Computed values

DFT (r2SCAN) predicts that a (310)-oriented spinel ZFO surface (remark: may be polar) has a surface energy of 1.33 J m-2.

DFT (r2SCAN) gives a (211)-oriented tetragonal Ho-Cu-Zn compound Ho2Cu2Zn surface [P4/mbm, No. 127] a surface energy of 1.20 J m-2.

DFT (r2SCAN) predicts that the (010) surface of orthorhombic Cd2TiO4 (cadmium titanium oxide) [Pbam, No. 55] has a surface energy of 1.11 J m-2.

r²SCAN+rVV10 predicts that the (141) surface of Zr3S [P42/n] has a surface energy of 1.80 J m-2.

DFT (r2SCAN) predicts that a (031)-oriented orthorhombic Cu-Au-Al compound Cu2Au5Al surface [Pbam, No. 55] has a surface energy of 1.08 J m-2.

r²SCAN+rVV10 predicts that a (010)-oriented triclinic ordered TiGe0.25Si1.75 surface [P-1, No. 2] has a surface energy of 1.84 J m-2.

r²SCAN+rVV10 predicts that a (010)-oriented orthorhombic potassium cadmium trichloride surface [Pnma, No. 62] has a surface energy of 0.42 J m-2.

DFT (r2SCAN) predicts that a (20-1)-oriented monoclinic La-Al compound La2Al7 surface [C2/m, No. 12] (remark: perhaps lowered by a distortion) has a surface energy of 0.94 J m-2.

DFT (r2SCAN) gives a (121)-oriented olivine-type calcium orthogermanate surface a surface energy of 1.10 J m-2.

DFT (r2SCAN) gives the (001) surface of orthorhombic Ni8ZnSi2 (nickel zinc silicide) [Immm, No. 71] (non-spin-polarized) a surface energy of 2.17 J m-2.

DFT (r2SCAN) predicts that the (010) surface of high-temperature clinoenstatite (magnesium metasilicate) has a surface energy of 1.27 J m-2.

DFT (r2SCAN) gives a (110)-oriented monoclinic palladium diselenide surface a surface energy of 0.65 J m-2.

DFT-PBEsol predicts that a (101)-oriented tetragonal Cu2MgSiTe4 surface [I-42m, No. 121] has a surface energy of 0.41 J m-2.

DFT (r2SCAN) predicts that the (011) surface of Ga7Al24WN32 [P1] has a surface energy of 2.12 J m-2.

DFT-PBEsol gives the (101) surface of monoclinic BiScO4 (bismuth scandium oxide) [P2/c, No. 13] a surface energy of 0.88 J m-2.

DFT (r2SCAN) predicts that a (11-20)-oriented hexagonal Ho-Er-Mn-Bi compound Ho3Er3MnBi2 surface [P-62m, No. 189] has a surface energy of 0.95 J m-2.

r²SCAN+rVV10 predicts that the (10-17) surface of rhombohedral La2Te (lanthanum telluride) [R-3m, No. 166] has a surface energy of 0.77 J m-2.

DFT (r2SCAN) gives the (001) surface of monoclinic NaCaPt2Ge (sodium calcium platinum germanide) [C2, No. 5] a surface energy of 0.90 J m-2.

DFT (r2SCAN) predicts that the (10-1) surface of monoclinic AlHf6N3 (aluminum hafnium nitride) [P2_1/m, No. 11] has a surface energy of 1.93 J m-2.

DFT (r2SCAN) gives a (01-12)-oriented trigonal ordered Li2Mg0.5Hg0.5 surface [P-3m1, No. 164] a surface energy of 0.68 J m-2.

DFT (r2SCAN) gives the (0001) surface of Ti5Si3B [P63/mcm] a surface energy of 2.28 J m-2.

DFT (r2SCAN) gives the (010) surface of NaHgAsO4 [Cmcm] a surface energy of 0.30 J m-2.

DFT (r2SCAN) gives a (152)-oriented orthorhombic LaNi2AsN surface [Cmcm, No. 63] (non-spin-polarized) a surface energy of 1.22 J m-2.

DFT (r2SCAN) gives the (103) surface of tetragonal LaZn3Ge (lanthanum zinc germanide) [I4mm, No. 107] a surface energy of 1.10 J m-2.

r²SCAN+rVV10 gives a (111)-oriented triclinic SbPO2F6 surface [P-1, No. 2] a surface energy of 0.12 J m-2.

DFT (r2SCAN) gives the (11-23) surface of rhombohedral Hf3O (hafnium oxide) [R-3c, No. 167] a surface energy of 1.99 J m-2.

DFT-PBEsol gives a (110)-oriented Cr3Si-type Nb3Si surface a surface energy of 2.35 J m-2.

DFT (r2SCAN) gives a (011)-oriented orthorhombic Hf-Os compound Hf3Os surface [Immm, No. 71] a surface energy of 2.06 J m-2.

r²SCAN+rVV10 predicts that the (101) surface of monoclinic CaCd2Te3 (calcium cadmium telluride) [Cc, No. 9] has a surface energy of 0.38 J m-2.

DFT (r2SCAN) gives a (032)-oriented monoclinic Ag2CdSiS4 surface [Pc, No. 7] (remark: perhaps lowered by a distortion) a surface energy of 0.32 J m-2.

DFT-PBEsol gives the (110) surface of HfGe [Pnma] a surface energy of 1.64 J m-2.

DFT (r2SCAN) predicts that the (01-14) surface of rhombohedral BiHgO3 (bismuth mercury oxide) [R-3c, No. 167] has a surface energy of 0.39 J m-2.